At the HISS level, a Ga dangling bond (backed by three N) with added NH2 near the interface of Al2SiO5 on GaN(0001) (interface 1 (Al2SiO5 on Ga-polar GaN(0001)), 0.8 Å into the GaN) (remark: one site in one model; shallow levels aren't counted; a lower structure may be missing; the passivant also bonds to other atoms; its depth differs with its charge) shows a thermodynamically stable charge state for E_F at the GaN valence band maximum of 2 e and a favored charge state under n-type-limit conditions, E_F = E_C of GaN of 0.00 e.
According to DFT-r2SCAN, an N dangling bond (backed by two Si) near the interface of Si3N4 on GaN(1-100) (at a depth of 3.4 Å in amorphous Si3N4 from interface 2) (remark: one site in one model; shallow levels aren't counted) has a thermodynamically stable charge state for E_F at the GaN valence band maximum of 1 e and a favored charge state under n-type-limit conditions, E_F = E_C of GaN of -1 e.
At the HISS level, a vacancy on the Ga site near the interface of HfO2 and GaN (0001) (4.2 Å into GaN from interface 2, N-face GaN (000-1) / HfO2, 4-fold N coordination) (remark: one site in one model; shallow levels aren't counted; the defect moves or rebonds away from this site; includes a wider rearrangement of the stack) shows a thermodynamically stable charge state for E_F at the GaN valence band maximum of 4 e and a favored charge state under n-type-limit conditions, E_F = E_C of GaN of -3 e.
At the DFT-HSE06 level, V_N + H near the Al2O3/GaN(0001) interface (interface 1 (Al2O3 on Ga-polar GaN(0001)), 4.1 Å into the GaN) (remark: one site in one model; shallow levels aren't counted; the passivant doesn't stay bonded at the defect) shows a thermodynamically stable charge state for E_F at the GaN valence band maximum of 2 e and a favored charge state under n-type-limit conditions, E_F = E_C of GaN of 0.00 e.